Computed values

## La-Y-Ga compound La3YGa4 (space group P4/mmm, #123), neutral C_i center, 32-atom supercell, elemental reference states
PBEsol results
ΔEf: 0.42 eV

## In4NAs3 (space group Amm2), Ge substituting for As (site 1 of 2), 1 in 12
SOGGA results
remark: doubtful: it includes the strain energy of another functional's geometry
substitution energy E_sub: 1.01 eV